ScBr₃_ad on the Al₃Sc(111) facet terminated by both Al and Sc in the presence of 16.4 preadsorbed aluminum atoms per nm², cell cross-section 1.16 nm^2
functional: rev-vdW-DF2
remark: the surface itself rearranges
minimum bond length from adsorbed-species scandium to surface aluminum: 2.88 Å
minimum bond length from adsorbed-species bromine to surface aluminum: 2.48 Å
max. Sc-Br bond length (adsorbate): 2.71 Å